Calculated properties

SiGe₃N₄O₂ (P1), neutral O vacancy (next to 2 Ge), 30-atom cell, chemical potentials of the pure elements by DFT (PBEsol) => defect formation enthalpy ΔH_f 3.2 eV
CrSiTe₃ (R-3), two-dimensional structure, 2L by vdW-DF-cx => magnetization M 0.6 μ_B/atom
Pb3Si2C3 (P3m1), sheet, 1 layer by DFT (r2SCAN) (remark: doubtful: it includes the strain energy of another functional's geometry) => enthalpy of formation 0.5 eV/atom
TiCrO₄ (Cmmm) by SevenNet-0 (machine-learned potential) => bulk modulus K 179 GPa
Hf₄TiN₅ (I4/mmm) by DFT-LDA => mean density of states in a window of roughly ±0.4 eV centred on E_F 0.337 states/eV per atom
ε-Ni₃N, neutral N vacancy, periodic cell with 24 atoms by DFT (PBEsol) => mean radial shift ⟨Δr⟩ of the defect's first neighbours (negative if inward) -0.047 angstrom, largest host-atom relaxation distance 0.057 angstrom
Pb₅ZnTe₆ (C2/m) by hybrid DFT (HSE06) => calculated band gap 0.5 eV
YNbPd (I4mm), (110) surface plane, 11.4 Å thick layer by DFT (PBEsol) => work function φ 3.6 eV
Ga2Al3As5 (P1), neutral Al-on-Ga antisite (site 1 of 2), 30-atom cell, from the pure elements by PBE+D3(BJ) (remark: doubtful: it includes the strain energy of another functional's geometry) => defect formation enthalpy ΔH_f -0.2 eV
BiSbSeTe₂ (R3m), neutral Te self-interstitial, 35-atom cell, chemical potentials of the pure elements by optB86b-vdW (remark: doubtful: it includes the strain energy of another functional's geometry) => defect formation enthalpy ΔH_f 2.5 eV
MgY₂Ge₂ (P4/mbm) by DFT (PBEsol) => mean density of states in a window of roughly ±0.4 eV centred on E_F 0.318 states/eV per atom
Al2S3 (R-3c), (0001) surface, 5.4 Å film by DFT (PBEsol) => surface energy γ 0.5 J/m2